Relaxed structures from a DFT study of As on N's site next to Be on Ga's site in GaN (P63mc)

They can include metastable forms, forms that only their symmetry keeps from distorting, and reference structures, such as a clean host or a free molecule. Many lattices were held, and may come from another functional. Learned potentials proposed many of the starting structures, and made any amorphous part.

A supercell with the defect (1 As, 1 Be, 35 Ga and 35 N atoms, charge +1), relaxed in r2SCAN:
72
Lattice="-7.9599 2.7574 5.1846 7.9599 -2.7574 5.1846 4.7759 8.2721 5.1846" pbc="T T T"
N 0.016 1.822 1.981
Ga -1.595 0.926 2.597
Ga 1.602 0.886 2.628
N 6.354 -1.803 4.557
N 1.627 0.794 4.603
N 4.779 0.938 4.552
N -1.64 1.01 4.551
N 0.039 3.626 4.554
N -3.201 3.708 4.556
N 3.154 3.674 4.554
Ga 4.776 4.58 5.115
Ga 3.159 7.371 5.12
Ga 4.784 -0.888 5.201
Ga 0.031 1.791 5.194
Ga 6.384 1.833 5.209
Ga -3.229 1.892 5.2
Ga 3.202 1.858 5.203
Ga -1.55 4.522 5.196
Ga 1.577 4.607 5.209
Be 2.048 -0.646 5.401
N 6.42 7.391 7.014
N 4.775 -0.906 7.138
N -0.009 1.846 7.14
N 3.189 1.851 7.143
N -1.582 4.58 7.148
N 4.778 4.567 7.067
N -0.001 7.35 7.144
N 3.16 7.378 7.075
N 6.374 1.828 7.153
N -3.207 1.854 7.156
N -4.791 4.598 7.15
N 1.595 4.606 7.161
N 7.941 4.625 7.163
Ga 4.811 6.456 7.455
Ga 1.582 0.938 7.751
Ga 4.774 0.928 7.793
Ga 7.968 0.909 7.791
Ga -1.605 0.969 7.804
Ga -3.187 3.694 7.783
Ga 0.01 3.675 7.795
Ga 3.192 3.694 7.774
Ga 6.361 3.669 7.781
Ga 9.514 3.681 7.813
Ga -4.807 6.428 7.801
Ga -1.56 6.406 7.807
Ga 1.602 6.449 7.772
Ga 7.929 6.469 7.809
Ga 0.003 9.185 7.754
N 1.576 0.946 9.692
N 6.419 3.583 9.735
N 0.015 3.682 9.749
N 3.183 3.68 9.736
N 9.515 3.691 9.748
N -1.575 6.418 9.743
N 1.582 6.458 9.739
N -3.187 9.201 9.686
N 0.005 9.194 9.696
As 4.961 6.535 9.756
N 7.848 6.516 9.787
Ga -1.575 10.135 10.278
Ga 0.006 1.846 10.395
Ga 3.158 1.829 10.382
Ga 1.6 4.616 10.387
Ga 7.927 4.631 10.384
Ga -0.029 7.38 10.392
Ga 4.833 4.347 10.494
Ga 3 7.532 10.497
N 6.407 7.383 12.215
N 1.587 4.611 12.333
N 4.783 4.546 12.407
N 3.138 7.392 12.407
Ga 4.791 6.449 12.896

A supercell with the defect (1 As, 1 Be, 35 Ga and 35 N atoms, charge +1), relaxed in HSE06:
72
Lattice="-7.9599 2.7574 5.1846 7.9599 -2.7574 5.1846 4.7759 8.2721 5.1846" pbc="T T T"
N 0.015 1.823 1.981
Ga -1.595 0.927 2.595
Ga 1.6 0.885 2.624
N 6.348 -1.802 4.558
N 1.617 0.787 4.604
N 4.776 0.937 4.553
N -1.64 1.01 4.552
N 0.038 3.625 4.555
N -3.202 3.707 4.557
N 3.154 3.673 4.553
Ga 4.776 4.576 5.113
Ga 3.155 7.373 5.118
Ga 4.78 -0.885 5.202
Ga 0.027 1.791 5.197
Ga 6.384 1.832 5.209
Ga -3.231 1.892 5.199
Ga 3.2 1.858 5.202
Ga -1.55 4.518 5.196
Ga 1.577 4.607 5.207
Be 2.07 -0.625 5.423
N 6.42 7.393 7.009
N 4.774 -0.907 7.138
N -0.01 1.846 7.143
N 3.188 1.852 7.143
N -1.583 4.579 7.149
N 4.78 4.568 7.067
N 0 7.35 7.147
N 3.163 7.377 7.076
N 6.374 1.827 7.154
N -3.209 1.852 7.158
N -4.792 4.598 7.151
N 1.596 4.606 7.161
N 7.941 4.624 7.163
Ga 4.814 6.457 7.427
Ga 1.582 0.941 7.753
Ga 4.774 0.929 7.791
Ga 7.968 0.909 7.791
Ga -1.606 0.971 7.806
Ga -3.188 3.694 7.783
Ga 0.011 3.676 7.795
Ga 3.194 3.695 7.772
Ga 6.362 3.669 7.78
Ga 9.514 3.682 7.812
Ga -4.807 6.427 7.801
Ga -1.558 6.405 7.809
Ga 1.605 6.448 7.771
Ga 7.924 6.469 7.803
Ga 0.003 9.185 7.754
N 1.576 0.948 9.694
N 6.419 3.579 9.736
N 3.189 3.685 9.738
N 9.513 3.694 9.748
N -1.573 6.418 9.744
N 1.594 6.46 9.741
As 4.977 6.532 9.745
N -3.188 9.201 9.689
N 0.005 9.193 9.697
N 0.016 3.684 9.75
N 7.818 6.513 9.787
Ga -1.573 10.137 10.273
Ga 0.004 1.847 10.393
Ga 3.157 1.83 10.38
Ga 1.602 4.616 10.389
Ga 7.923 4.626 10.388
Ga -0.027 7.378 10.39
Ga 4.839 4.331 10.501
Ga 2.999 7.541 10.503
N 6.405 7.385 12.22
N 1.587 4.611 12.335
N 4.784 4.546 12.408
N 3.141 7.392 12.407
Ga 4.79 6.448 12.896

A supercell with the defect (1 As, 1 Be, 35 Ga and 35 N atoms, charge +1), relaxed in PBEsol:
72
Lattice="-7.9599 2.7574 5.1846 7.9599 -2.7574 5.1846 4.7759 8.2721 5.1846" pbc="T T T"
N 0.015 1.822 1.981
Ga -1.594 0.925 2.597
Ga 1.601 0.886 2.627
N 6.353 -1.803 4.557
N 1.625 0.798 4.601
N 4.779 0.938 4.551
N -1.64 1.01 4.55
N 0.038 3.626 4.554
N -3.201 3.709 4.556
N 3.154 3.674 4.553
Ga 4.777 4.58 5.116
Ga 3.158 7.37 5.12
Ga 4.784 -0.887 5.202
Ga 0.03 1.791 5.195
Ga 6.384 1.834 5.21
Ga -3.23 1.892 5.2
Ga 3.203 1.858 5.203
Ga -1.55 4.522 5.196
Ga 1.576 4.606 5.208
Be 2.054 -0.642 5.405
N 6.42 7.391 7.012
N 4.775 -0.907 7.138
N -0.009 1.845 7.14
N 3.189 1.851 7.143
N -4.791 4.597 7.15
N -1.583 4.579 7.148
N 4.778 4.566 7.067
N -0.001 7.349 7.144
N 3.16 7.377 7.075
N 6.374 1.828 7.153
N -3.208 1.853 7.155
N 1.594 4.605 7.161
N 7.94 4.624 7.163
Ga 4.811 6.455 7.458
Ga 1.581 0.939 7.753
Ga 4.774 0.928 7.792
Ga 7.967 0.908 7.792
Ga -1.606 0.969 7.804
Ga -3.187 3.694 7.783
Ga 0.01 3.675 7.795
Ga 3.192 3.695 7.774
Ga 6.361 3.67 7.782
Ga 9.513 3.68 7.813
Ga -4.807 6.427 7.801
Ga -1.56 6.406 7.806
Ga 1.603 6.448 7.772
Ga 7.928 6.468 7.809
Ga 0.004 9.184 7.755
N 1.575 0.947 9.693
N 6.418 3.583 9.734
N 0.014 3.682 9.749
N 3.182 3.681 9.736
N 9.514 3.69 9.748
N -1.575 6.418 9.742
N 1.583 6.457 9.738
N -3.188 9.2 9.684
N 0.006 9.193 9.696
As 4.98 6.546 9.762
N 7.847 6.513 9.785
Ga -1.575 10.135 10.277
Ga 0.005 1.846 10.395
Ga 3.158 1.83 10.382
Ga 1.6 4.616 10.388
Ga 7.926 4.63 10.385
Ga -0.029 7.38 10.393
Ga 4.832 4.349 10.492
Ga 3 7.531 10.496
N 6.407 7.384 12.22
N 1.586 4.61 12.333
N 4.782 4.545 12.406
N 3.137 7.391 12.406
Ga 4.79 6.448 12.894

A supercell with the defect (1 As, 1 Be, 35 Ga and 35 N atoms, charge +1), relaxed in RPBE:
72
Lattice="-7.9599 2.7574 5.1846 7.9599 -2.7574 5.1846 4.7759 8.2721 5.1846" pbc="T T T"
N 0.016 1.821 1.982
Ga -1.594 0.923 2.597
Ga 1.601 0.883 2.63
N -1.64 1.011 4.549
N 6.35 -1.803 4.558
N 1.625 0.784 4.605
N 4.777 0.938 4.55
N 0.04 3.622 4.554
N -3.203 3.709 4.557
N 3.152 3.675 4.554
Ga 4.777 4.582 5.114
Ga 3.159 7.369 5.119
Ga 4.78 -0.887 5.201
Ga 0.032 1.786 5.194
Ga 6.384 1.833 5.21
Ga -3.232 1.891 5.201
Ga 3.201 1.859 5.203
Ga -1.549 4.518 5.196
Ga 1.575 4.608 5.21
Be 2.059 -0.638 5.41
N 6.421 7.392 7.009
N 4.775 -0.907 7.138
N -0.011 1.845 7.139
N 3.188 1.852 7.144
N -1.583 4.578 7.147
N 4.778 4.566 7.068
N -0.001 7.348 7.144
N 3.161 7.376 7.077
N 6.373 1.827 7.154
N -3.21 1.852 7.157
N -4.794 4.598 7.151
N 1.593 4.605 7.162
N 7.94 4.626 7.164
Ga 4.812 6.455 7.463
Ga 1.581 0.938 7.75
Ga 4.773 0.927 7.793
Ga 7.967 0.907 7.791
Ga -1.606 0.969 7.803
Ga -3.189 3.695 7.781
Ga 0.01 3.674 7.796
Ga 3.192 3.697 7.775
Ga 6.36 3.67 7.782
Ga 9.513 3.68 7.813
Ga -4.809 6.428 7.8
Ga -1.559 6.405 7.806
Ga 1.604 6.448 7.772
Ga 7.925 6.469 7.811
Ga 0.002 9.183 7.753
N 1.574 0.948 9.691
N 6.42 3.581 9.733
N 3.184 3.686 9.735
N 9.512 3.693 9.75
N -1.573 6.417 9.744
N 1.586 6.457 9.737
N -3.188 9.201 9.68
N 0.005 9.192 9.694
N 0.015 3.681 9.75
N 7.833 6.518 9.789
As 5.001 6.556 9.768
Ga -1.576 10.135 10.274
Ga 0.004 1.845 10.397
Ga 3.156 1.833 10.382
Ga 1.601 4.618 10.388
Ga 7.923 4.633 10.385
Ga -0.027 7.379 10.393
Ga 4.835 4.354 10.49
Ga 3.008 7.527 10.494
N 6.408 7.384 12.209
N 1.585 4.612 12.332
N 4.782 4.546 12.408
N 3.139 7.389 12.407
Ga 4.792 6.449 12.888
